According to transition-state theory on r²SCAN+rVV10 (no better than guessing on published processes), the initial uptake of TiCl4 after the inhibitor acetic acid (100 Pa; a layer with a one-molecule gap in each cell wherever it stays) on bare TiN(100) surface relative to an amorphous Si3N4 surface with NH2 and NH densities of 4.3 and 4.3 nm⁻² (p_precursor = 10 Pa) (remark: this method missed its lab check on sticking probabilities; first steps on ideal surfaces, not a film's selectivity; one patch of a glass that a learned potential made; the slab has a lower form; this approach missed its lab check on selectivity; uptake on TiN(100) is rough) has a log10 of the uptake rate on TiN(100) over that on Si3N4 (150 °C) of 0.0.